Calculated properties

We ran DFT (r2SCAN) on Cd4ZnSe5 [R3m] and found that its total magnetic moment per atom is 0.0 Bohr magnetons per atom.

When CuMg2GaSe4 [I-42m] is calculated with hybrid DFT (HSE06), the calculated E_g (direct) is 2.21 eV.

We ran r2SCAN+rVV10 on InSn3Te4(111) [P4/mmm] and found that its WF is 4.3 eV.

When ZrSnO4 [P2/c] is calculated with DFT (r2SCAN), the high-frequency dielectric constant ε_∞ used in the polaron model is 4.38, the static relative permittivity ε_s entering the polaron model is 18.2 and the ⟨ħω_LO⟩ is 77 meV.